Simulation summary

With PET-MAD-S 1.6 (machine-learned potential), we obtain for TiPd2In (space group P63/mmc) a formation energy of -0.5 eV per atom.
With r2SCAN+rVV10, we obtain for GaAl<sub>2</sub>In<sub>3</sub>P<sub>6</sub> (space group Cm) a formation energy of -0.5 eV per atom.
Calculations on MoWC (space group P-3m1) with DFT-LDA (remark: doubtful: it includes the strain energy of another functional's geometry) yield a formation energy of -0.1 eV per atom.
Calculations on PdCs<sub>2</sub>H<sub>6</sub> (space group Fm-3m) with SCAN+rVV10 yield a formation energy of -0.3 eV per atom.
With DFT-LDA, we obtain for SrCaZnAs2 (space group Cmc21) (remark: doubtful: it includes the strain energy of another functional's geometry) a formation energy of -1.0 eV per atom.
With hybrid DFT (HSE06), we obtain for SrMgAg2In2 (space group P-3m1) (remark: doubtful: it includes the strain energy of another functional's geometry) a formation energy of -0.3 eV per atom.
With DFT (r2SCAN), we obtain for ordered Cd<sub>0.75</sub>Hg<sub>0.25</sub>Sn<sub>0.5</sub>Si<sub>0.5</sub>P<sub>2</sub> (space group C2) a formation energy of -0.1 eV per atom.
Calculations on Cu<sub>4</sub>IrCo<sub>3</sub>Hf<sub>4</sub>Sc<sub>4</sub> (space group P-43m) with DFT (PBEsol) yield a formation energy of -0.4 eV per atom.
With r2SCAN+SOC, we obtain for Y2ZrP3 (space group I4/mmm) (remark: doubtful: it includes the strain energy of another functional's geometry) a formation energy of -1.7 eV per atom.
Calculations on LaPdNiGe2 (space group P4/nmm) with SOGGA yield a formation energy of -0.9 eV per atom.
With DFT (r2SCAN), we obtain for Pd<sub>4</sub>Nb (space group I4/m) a formation energy of -0.4 eV per atom.
With DFT (PBEsol), we obtain for SnPtSc<sub>2</sub> (space group P2<sub>1</sub>/m) a formation energy of -1.0 eV per atom.